DFT results

the MgW/a-SiO$_2$ interface was studied in DFT (r2SCAN) (remark: a learned potential made the glass), where its metal gate effective work function equals 3.329 eV, its work function of the separated electrode equals 3.340 eV and its work of adhesion W$_{ad}$ for rigid separation equals 1.324 J m⁻². GaSb(001) covered by Ni$_2$B was studied in DFT (r2SCAN), where its specific interface energy γ$_i$ equals 1.08 J m⁻². the crystalline HfTiC$_2$/a-HfO$_2$ interface was studied in DFT (r2SCAN) (remark: a learned potential made the glass), where its work function of the separated electrode equals 4.089 eV and its work of adhesion W$_{ad}$ for rigid separation equals 1.974 J m⁻². AgMg(110) on top of Al-terminated Nb$_2$AlC(0001) was studied in r2SCAN+rVV10, where its interfacial work of separation equals 2.33 J m⁻², its adhesion energy W$_{ad}$ (capped at twice the metal's surface energy) equals 2.18 J m⁻², its wetting angle equals 0 degrees and its metal–substrate distance equals 2.28 Å.